DFT results

Calculations on potassium tantalum oxide (Pm3̄m) (Pm-3m starting model) with DD-r²SCANH yield a calculated band-gap energy of 4.01 eV. Experiment gives it a band gap of 3.6 eV (n-type). Calculations on PdCu₂Sn₄ (R3̄m) with PBEsol+DMFT yield a calculated band-gap energy of 0.00 eV. Calculations on niobium subcarbide (P3̄m1) (+2% (112̄0) biaxial strain, out-of-plane dimension fixed) with HSEsol yield a calculated band-gap energy of 0.00 eV. Measurements on unstrained NbC0.5 (alloy, orthorhombic) find a band gap of 0 eV (a metal, no gap). With HSE06+D3, we obtain for C₃BrN (P2₁/m) (P = 3 GPa) a calculated band-gap energy of 4.31 eV. Calculations on In2GaAlN4 (Amm2) (-0.5% uniaxial strain along [100]) with HSE06 hybrid DFT yield a calculated band-gap energy of 1.87 eV. With HSE06 hybrid DFT, we obtain for KRhS₂ (R3m) a calculated band-gap energy of 2.23 eV. Calculations on Y6GeTe3Se2 (C2/m) with HSE06 hybrid DFT yield a calculated band-gap energy of 0.00 eV. Calculations on Pb₄Cd₂Se₃Te₃ (Cm) (P = 4.5 GPa) with HSE06 hybrid DFT yield a calculated band-gap energy of 0.60 eV. Calculations on NbVReMoB₄ (Amm2) with LAK yield a calculated band-gap energy of 0.00 eV. Calculations on Co₂RuPd (P2₁/m) with HSE06 hybrid DFT yield a calculated band-gap energy of 0.00 eV. Calculations on Sr2CoGe (R3m) (+2% uniaxial strain along [0001], other dimensions held) with PBEsol+SOC yield a calculated band-gap energy of 0.00 eV. Calculations on Mo₂CrPdN (P4/mmm) with HSE12s (remark: doubtful) yield a calculated band-gap energy of 0.00 eV. With DFT-LDA, we obtain for cesium diuranate (C2/m) (+1.5% isotropic strain within the (001) plane) a calculated band-gap energy of 1.55 eV. With r²SCAN+D3(BJ), we obtain for Sn₃S₄Te₂ (P3m1) (+2% (0001) biaxial strain, out-of-plane dimension fixed) a calculated band-gap energy of 0.00 eV. Calculations on ordered HgTe₀.₅S₀.₅ (P1) (+3.6% strain along [100], no Poisson relaxation) with r2SCAN meta-GGA yield a calculated band-gap energy of 1.02 eV. Calculations on Sc₄FeCo (P4/mmm) with PBEsol+SOC yield a calculated band-gap energy of 0.00 eV.